## Ba2AgSb in Fm-3m, +3% biaxial strain in the (001) plane, other dimensions held
optB88-vdW results
remark: without LO-TO splitting
highest zone-center phonon frequency: 83 cm⁻¹

## ZrSe3 in P21/m, +2% uniaxial strain along [010], other dimensions held
GFN1-xTB (tight binding) results
energy relative to the unstrained cell: 2.886 meV/atom
uniaxial stress, positive in tension: 2.097 GPa